First-principles data

| Crystal | Space group | Functional | Remark | Energy of mixing from Hg2ZnCdS4 and Mg2ZnCdS4 in the Cm structure [meV/atom] |
|---|---|---|---|---|
| ordered Mg$_{0.25}$Hg$_{0.25}$Zn$_{0.25}$Cd$_{0.25}$S | Cm | PBEsol+D3(BJ) | doubtful: it includes the strain energy of another functional's geometry | -2.792 |